DFT results

[ωB97X-D3(BJ)] transition state for gas-phase ligand exchange between SiHCl2CH2CH3 and Zn(C2H5)2 to give SiCl2(CH2CH3)2 and ZnH(C2H5), on the S = 0 spin surface: d(Zn–H) of the forming bond = 1.70 Å, Zn–H Mayer bond order (forming bond) = 0.43